Computed values

PBE+D3(BJ) run on rhombohedral Ca3SiO5, substitutional sulfur impurity at the oxygen site (S_O) (site 1 of 9), 1/15 substitution (remark: doubtful: it includes the strain energy of another functional's geometry) finished: substitutional energy = 3.20 eV
HSE06@PBE run on α-quartz GeO2, substitutional nitrogen impurity at the oxygen site (N_O), 5.56% N substitution (remark: doubtful) finished: calculated widest gap in the density of states around EF = 3.215 eV [experiment: undoped GeO2 (hexagonal, quartz type, P3121): band gap = 6.6 eV]
PBE run on Sc4AlN5 (space group Immm), (010) surface, 8.9 Å film finished: calculated minimum direct band gap = 0.386 eV
PET-OMAD-S (machine-learned potential) run on Si2CGe (space group P3m1, No. 156), substitutional phosphorus impurity at the germanium site (P_Ge) (site 2 of 3), 1/9 substitution finished: substitutional energy = -0.99 eV